Computed values

monoclinic ordered Pb2Mo0.5W0.5O5 (Cm, #8) by SevenNet-0 (machine-learned potential) -> mean atomic volume 18.8 Å^3/atom
wolframite-type MgWO4(001) surface, 7.5 Å thin film by PBEsol -> computed bandgap 2.71 eV; vs expt.: bulk MgWO4 (wolframite, P2/c): band gap = 4.06 eV (direct, optical absorption)